First-principles data

## amorphous In2O3, In atom (bonded to 6 O; 3.55 Å from the defect) at an O vacancy with one H 3.8 Å away (charge -1; as H on metal; the missing O was bonded to 3 In; the metals nearest to the vacant site are In at 1.8 Å, In at 1.9 Å, In at 2.2 Å, In at 3.5 Å and In at 3.5 Å)
HSE06 on r2SCAN geometries results
remark: such values missed their lab check, which had only other elements; a learned potential made the glass; it may ionize in a larger cell; metals trap two of the electrons, and in HSE06 such forms are almost never as stable as charge +1
nuclear quadrupole interaction constant C_Q(¹¹⁵In): 211 MHz

## amorphous In-Ga mixed oxide with a molar In-to-Ga ratio of 2:1, In atom (bonded to 6 O at 2.14 to 2.32 Å), undefected host, quenched structure no. 5
LAK on r2SCAN geometries results
remark: such values missed their lab check, which had only other elements; a learned potential made the glass; the sign means little, as η is near 1
nuclear quadrupole interaction constant C_Q(¹¹⁵In): 84 MHz

## amorphous oxide with a metal composition of In:Ga:Zn = 4:1:1, In atom (bonded to 4 O; 3.61 Å from the defect) at an O vacancy with one H 2.5 Å away (charge -1; as H on metal; the missing O was bonded to 4 In; the metals nearest to the vacant site are In at 1.9 Å, In at 2.0 Å, In at 2.0 Å, In at 2.4 Å and In at 3.7 Å)
HSE06 on r2SCAN geometries results
remark: such values missed their lab check, which had only other elements; a learned potential made the glass; the structure isn't a minimum in HSE06; it may ionize in a larger cell; metals trap two of the electrons, and in HSE06 such forms are almost never as stable as charge +1; includes a lasting rearrangement of the glass
nuclear quadrupole interaction constant C_Q(¹¹⁵In): -277 MHz

## amorphous In-Zn oxide (In:Zn = 5:1), In atom (bonded to 6 O at 2.13 to 2.28 Å) (the higher in coupling of 2 such), defect-free, quenched sample 5
LAK on r2SCAN geometries results
remark: such values missed their lab check, which had only other elements; a learned potential made the glass
nuclear quadrupole interaction constant C_Q(¹¹⁵In): 202 MHz

## amorphous In-Ga mixed oxide with a molar In-to-Ga ratio of 3:1, In atom (bonded to 6 O; 2.66 Å from the defect) at interstitial H (charge -1; as a hydroxyl; nearest metals In at 2.6 Å, In at 2.6 Å, In at 2.7 Å, In at 2.7 Å and In at 3.1 Å)
HSE06 on r2SCAN geometries results
remark: such values missed their lab check, which had only other elements; a learned potential made the glass; metals trap two of the electrons, and in HSE06 such forms are almost never as stable as charge +1; includes a lasting rearrangement of the glass
nuclear quadrupole interaction constant C_Q(¹¹⁵In): 164 MHz

## amorphous oxide with a metal composition of In:Ga:Zn = 2:3:1, In atom (with a share of the trapped electrons; neighbours O at 2.18, 2.20, 2.28, 2.45 and 2.45 Å; nearest metal Ga at 2.65 Å; 4.14 Å from the defect) at interstitial H (charge -1; as a hydroxyl; nearest metals Ga at 2.4 Å, Zn at 2.6 Å, In at 2.8 Å, Ga at 3.0 Å and Ga at 3.1 Å)
r²SCAN results
remark: such values missed their lab check, which had only other elements; a learned potential made the glass; metals trap two of the electrons, and in HSE06 such forms are almost never as stable as charge +1; includes a lasting rearrangement of the glass
nuclear quadrupole interaction constant C_Q(¹¹⁵In): -353 MHz
quadrupolar asymmetry parameter ηQ: 0.39

## amorphous In-Ga oxide (In:Ga = 1:5), In atom (bonded to 6 O at 2.13 to 2.60 Å), defect-free, quenched sample 6
LAK on r2SCAN geometries results
remark: such values missed their lab check, which had only other elements; a learned potential made the glass
nuclear quadrupole interaction constant C_Q(¹¹⁵In): -178 MHz

## amorphous In-Ga-Zn oxide (In:Ga:Zn = 3:1:1), In atom (bonded to 5 O at 2.11 to 2.17 Å), defect-free, quenched sample 8
r2SCAN with semicore states results
remark: such values missed their lab check, which had only other elements; a learned potential made the glass; the sign means little, as η is near 1
nuclear quadrupole interaction constant C_Q(¹¹⁵In): 144 MHz

## amorphous In-Zn oxide (In:Zn = 2:1), In atom (bonded to 5 O; 3.58 Å from the defect) at an O vacancy with one H 3.1 Å away (charge -1; as H on metal; the missing O was bonded to 3 In; the metals nearest to the vacant site are In at 1.5 Å, In at 2.1 Å, In at 2.4 Å, Zn at 2.4 Å and In at 3.6 Å)
HSE06 on r2SCAN geometries results
remark: such values missed their lab check, which had only other elements; a learned potential made the glass; it may ionize in a larger cell; metals trap two of the electrons, and in HSE06 such forms are almost never as stable as charge +1; includes a lasting rearrangement of the glass
nuclear quadrupole interaction constant C_Q(¹¹⁵In): 336 MHz

## amorphous In-Ga-Zn oxide (In:Ga:Zn = 5:1:6), In atom (bonded to 5 O at 2.09 to 2.29 Å), defect-free, quenched sample 6
LAK on r2SCAN geometries results
remark: such values missed their lab check, which had only other elements; a learned potential made the glass
nuclear quadrupole interaction constant C_Q(¹¹⁵In): 205 MHz

## amorphous InGaZnO4 (cooled at 3 K/ps), In atom (bonded to 6 O; 3.01 Å from the defect) at interstitial H (charge +1; as a hydroxyl; nearest metals Zn at 2.3 Å, Zn at 2.4 Å, Zn at 2.5 Å, Ga at 2.6 Å and In at 2.9 Å)
HSE06 on r2SCAN geometries results
remark: such values missed their lab check, which had only other elements; a learned potential made the glass; includes a lasting rearrangement of the glass
nuclear quadrupole interaction constant C_Q(¹¹⁵In): 190 MHz

## amorphous In-Ga mixed oxide with a molar In-to-Ga ratio of 1:2, In atom (with a share of the trapped electrons; neighbours O at 2.15, 2.21, 2.22 and 2.33 Å; nearest metal Ga at 2.58 Å; 1.54 Å from the defect) at an O vacancy with one H 3.6 Å away (charge -1; as H on metal; the missing O was bonded to 1 In and 2 Ga; the metals nearest to the vacant site are In at 1.5 Å, Ga at 1.7 Å, In at 2.5 Å, Ga at 3.0 Å and Ga at 3.3 Å)
LAK on r2SCAN geometries results
remark: such values missed their lab check, which had only other elements; a learned potential made the glass; metals trap two of the electrons, and in HSE06 such forms are almost never as stable as charge +1; the sign means little, as η is near 1
nuclear quadrupole interaction constant C_Q(¹¹⁵In): -304 MHz
quadrupolar asymmetry parameter ηQ: 0.89